{"formula": "half-Heusler BiPdSc", "xc": "DFT-r2SCAN", "formation energy [eV per atom]": -0.9}
{"formula": "GeNbSb2O5", "sg": "P21", "case": "no spin", "xc": "r2SCAN+rVV10", "formation energy [eV per atom]": -1.8}
{"formula": "CuNi4TaZn4", "sg": "R-3m, No. 166", "xc": "DFT-r2SCAN", "formation energy [eV per atom]": -0.2}
{"formula": "Ca4Fe8MgO17", "sg": "C2, No. 5", "xc": "r2SCAN+U", "formation energy [eV per atom]": -2.2}
{"formula": "CoNiSe4", "sg": "P2/m, No. 10", "xc": "DFT-r2SCAN", "formation energy [eV per atom]": -0.3}
{"formula": "iron monosilicide", "sg": "Pm-3m, No. 221", "xc": "DFT-r2SCAN", "formation energy [eV per atom]": -0.3, "observed": "FeSi (P213): formation enthalpy = -19 kcal/mol (298 K)"}
{"formula": "BiHfInSe", "sg": "Cm, No. 8", "xc": "r2SCAN+rVV10", "formation energy [eV per atom]": -0.7}
{"formula": "selenium dioxide", "sg": "Cmce, No. 64", "case": "treated as non-magnetic", "xc": "r2SCAN+rVV10", "formation energy [eV per atom]": -0.7, "observed": "SeO2 (P42/mbc): formation enthalpy = -230 kJ/mol (298 K)"}
{"formula": "Ca4O3", "sg": "P4/mmm, No. 123", "xc": "DFT-r2SCAN", "formation energy [eV per atom]": -2.7}
{"formula": "BScW4", "sg": "Cmcm, No. 63", "xc": "DFT-r2SCAN", "formation energy [eV per atom]": -0.2}
{"formula": "MgMn2MoO6", "sg": "R-3, No. 148", "xc": "r2SCAN+U", "formation energy [eV per atom]": -2.2}
{"formula": "Pb3S", "sg": "C2/m", "xc": "r2SCAN+rVV10", "formation energy [eV per atom]": -0.3}
{"formula": "FeMnO6Sc2", "sg": "Pmn21, No. 31", "xc": "r2SCAN+U", "formation energy [eV per atom]": -2.9}
{"formula": "As3MoNi3", "sg": "C2/m, No. 12", "xc": "r2SCAN+rVV10", "formation energy [eV per atom]": -0.2}
{"formula": "Au2MoO4", "sg": "P2/c", "xc": "DFT-r2SCAN", "formation energy [eV per atom]": -1.2}
{"formula": "AuO4Ta", "sg": "Cmmm, No. 65", "xc": "DFT-r2SCAN", "formation energy [eV per atom]": -1.7}
{"formula": "NbCrC", "sg": "P4/nmm", "xc": "DFT-r2SCAN", "formation energy [eV per atom]": -0.4}
{"formula": "Cu2CoScO5", "sg": "Pc", "xc": "r2SCAN+U", "formation energy [eV per atom]": -1.8}
{"formula": "MnPd2Zn", "sg": "Pmma, No. 51", "xc": "DFT-r2SCAN", "formation energy [eV per atom]": -0.5}
{"formula": "Hf2N4Ti", "sg": "P2/c, No. 13", "xc": "DFT-r2SCAN", "formation energy [eV per atom]": -1.8}
{"formula": "Fe2Mg2Se5", "sg": "Pmmn, No. 59", "xc": "r2SCAN+rVV10", "formation energy [eV per atom]": -0.8}
{"formula": "AgF2MoO4P", "sg": "P212121, No. 19", "xc": "r2SCAN+U", "formation energy [eV per atom]": -2.1}
{"formula": "Cu2S2V", "sg": "P63/mmc, No. 194", "xc": "r2SCAN+rVV10", "formation energy [eV per atom]": -0.4}
{"formula": "Co7Si", "sg": "Fmm2", "xc": "DFT-r2SCAN", "formation energy [eV per atom]": -0.1}
{"formula": "C5Ti8", "sg": "R-3m, No. 166", "xc": "DFT-r2SCAN", "formation energy [eV per atom]": -0.8}
{"formula": "Be2HN", "sg": "R-3m, No. 166", "xc": "SCAN", "formation energy [eV per atom]": -0.8}
{"formula": "CaSc5V3", "sg": "P4/nmm", "xc": "DFT-r2SCAN", "formation energy [eV per atom]": 0.1}
{"formula": "Ga3N5Sc2", "sg": "P2/m, No. 10", "xc": "DFT-r2SCAN", "formation energy [eV per atom]": -1.1}
{"formula": "Ba3Bi4Sn3", "sg": "P21/m, No. 11", "xc": "DFT-r2SCAN", "formation energy [eV per atom]": -0.6}
{"formula": "Co3Mn", "sg": "Fm-3m, No. 225", "xc": "DFT-r2SCAN", "formation energy [eV per atom]": -0.1}
{"formula": "GeSi3", "sg": "R-3, No. 148", "xc": "DFT-r2SCAN", "formation energy [eV per atom]": 0.2}
{"formula": "BaInNaP2", "sg": "I-4m2, No. 119", "xc": "HSEsol", "formation energy [eV per atom]": -0.7}